Calculated properties

Co$_2$Ni$_{13}$ (P$\bar{1}$, no. 2) | DFT (r2SCAN) | magnetisation 0.97 T | spin polarisation at Fermi level -72 %
Co$_2$NiCuN (P4/mmm, no. 123) | DFT (r2SCAN) | magnetisation 0.84 T | spin polarisation at Fermi level -63 %
Li$_2$ScTiS$_4$ (P2/m, no. 10) | DFT (r2SCAN) | magnetisation 0.085 T | spin polarisation at Fermi level 99 %
Zr4Fe2Al5 (P2/m) | DFT (r2SCAN) | magnetisation 0.17 T | spin polarisation at Fermi level 13 %